Computed values

With r2SCAN+rVV10, we obtain for tetragonal (P42/nmc) ZrO2 with Si on 6.25% of the cation sites (clamped to the polar phase's (111) plane at +3% biaxial strain, in its own lowest orientation, one quasi-random Zr30Si2O64 cell) (remark: the tetragonal cell is distorted, and is tetragonal only on average) an effective CN of Si of 4.0, a mean bond length of silicon atoms of 1.665 Å, an effective CN of Zr of 6.3, a mean bond length of zirconium atoms of 2.141 Å, an effective CN of O of 2.9 and a mean bond length of oxygen atoms of 2.080 Å.
Calculations on the gas-phase dissociative ionization e⁻ + EtCHO → C2H5⁺ + HCO + 2 e⁻ (parent molecule: propanal) with r2SCAN-D4//ωB97X-D3(BJ) yield a thermochemical threshold at 0 K of 11.55 eV.
Calculations on off-center N on Al's site in OsAl [Pm-3m] with r2SCAN + defect scattering theory (remark: not checked against measurements; may not be converged with the cell's size; spin-orbit coupling would change it) yield a Δρ0/c in the dilute limit of 5.84 μΩ cm per at.%.
With r2SCAN ΔSCF on r2SCAN+rVV10 geometries, we obtain for an In atom (in CH3In; bonded to C, and to 3 Co of the surface) of reacted InMe3 (split into CH3In (on Co) and 2 × CH3 (on Co)) on clean (0001) surface of cobalt (coverage 1.19 per nm²) (remark: its lab check passed, but had no case like this; its calibration, in a metal, may not carry over; other products may be lower) a binding energy of the In 3d5/2 photoemission line (zero at the Fermi level, calibrated using one measured line) of 443.98 eV.
Calculations on a freestanding polar orthorhombic (Pmn2_1) HfO2 (011) slab with 3 cation layers (indexed on a 3.4 × 5.1 × 3.8 Å cell, bare, faces named by its polarization as cut) with r2SCAN+rVV10 (remark: this method missed its lab check; the film left that phase as it relaxed, and what it became depends on the search) yield a cation layer 1–2 spacing change vs. bulk (layer 1 at the positive polar face) of 3.7 % and a cation layer 2–3 spacing change vs. bulk (layer 1 at the positive polar face) of 3.7 %.
Calculations on the reaction Si-C + NH3 → Si-NH2 + H-C of one molecule with one Si-C bond in hydrogenated amorphous silicon carbonitride (a-SiCN:H, 21 at.% H, Si46N32C26H28 cell) (at one 1.91 Å bond picked as typical, with the attacked Si bonded to 2 N and 2 C, and the leaving C to 4 Si at angles of 98°, 118° and 137° to the bond) with rev-vdW-DF2 on r2SCAN+rVV10 geometries (remark: not checked against measurements; the glass is a bond-switching model; this glass's gap and easiest reactions may be those of defects) yield an energy of the pre-reaction complex relative to the gas-phase molecule and the bare glass of -0.47 eV.
With RPBE, we obtain for a single Cu adatom on one layer of pseudomorphic Ta on Mo(110) (remark: the same calculation in r2SCAN+rVV10 missed its lab check on metal adatoms; the added element's arrangement is assumed) an E_ads (vs. isolated atom, negative = bound) of -3.194 eV.
Calculations on wurtzite AlN with La on 16.7% of the cation sites ((0001) film at +1% biaxial strain, one quasi-random Al40La8N48 cell, uniform polarization reversal through the layered hexagonal structure) with DFT (LDA) (remark: not checked against measurements) yield a ferroelectric switching barrier of 384.4 meV per formula unit, a relative energy of the reversed state (initial state = 0, dopants not redistributed) of 10.7 meV per formula unit and a ½ΔP on switching, c-axis component of 118.4 μC cm⁻².